(100) LaSiGeTaO₈ surface [I4̄m2, No. 119], 10.4 Å film; DFT (PBEsol); IP 6.9 eV
(010) Ge₂SiC₃ surface [Cm, No. 8], 6.4 Å film; SCAN; IP 4.9 eV
AlB₅N₆ [Cm, No. 8], 2D form, 1 layer; r²SCAN+rVV10 (remark: doubtful); IP 5.8 eV
(112̄0) CaCd₂As₂ surface [P3̄m1, No. 164], 8.9 Å film; DFT (PBE); IP 4.3 eV